Calculated properties

We ran GGA-PBEsol on orthorhombic Mg8S3O2SeTe2 (space group #25) and found that its formation energy is -1.38 eV/atom.
We ran r2SCAN+rVV10 on BaTiNiAs2 (space group I-4m2) (remark: doubtful: it includes the strain energy of another functional's geometry) and found that its formation energy is -1.06 eV/atom.
When monoclinic NbSn2Se6 (niobium tin selenide) (space group #12) is calculated with HSE06+D3(BJ), the formation energy is -0.54 eV/atom.
When orthorhombic Au-Ag compound Au2Ag3 (space group #43) is calculated with HSE (remark: doubtful: it includes the strain energy of another functional's geometry), the formation energy is -0.01 eV/atom.